{"formula": "tetragonal InLi3P2", "sg": "P42/nmc", "case": "(101)-oriented surface", "xc": "DFT (r2SCAN)", "γ_surf [J m⁻²]": 0.65}
{"formula": "orthorhombic MgO4SiZn", "sg": "Imma", "xc": "DFT (r2SCAN)", "G [GPa]": 106, "Young's modulus (Y) [GPa]": 270}
{"formula": "monoclinic AlInNa2Sn4", "sg": "C2", "case": "(010)-oriented surface", "xc": "DFT (r2SCAN)", "remark": "may be polar", "γ_surf [J m⁻²]": 0.61}
{"formula": "tetragonal As6S4", "sg": "P-4m2", "case": "(112)-oriented surface", "xc": "r²SCAN+rVV10", "γ_surf [J m⁻²]": 0.10}
{"formula": "BaPbHf2(BO3)4", "sg": "R-3c", "xc": "DFT (r2SCAN)", "G [GPa]": 45, "Young's modulus (Y) [GPa]": 117}
{"formula": "triclinic KO8Re2Tl", "sg": "P-1", "case": "(10-1)-oriented surface", "xc": "DFT (r2SCAN)", "γ_surf [J m⁻²]": 0.18}
{"formula": "orthorhombic Al4As3CuSeTe", "sg": "Imm2", "case": "(001)-oriented surface", "xc": "DFT (r2SCAN)", "γ_surf [J m⁻²]": 0.35}
{"formula": "Hg2ReO5", "sg": "P-1", "case": "(011) surface", "xc": "DFT (r2SCAN)", "γ_surf [J m⁻²]": 0.29}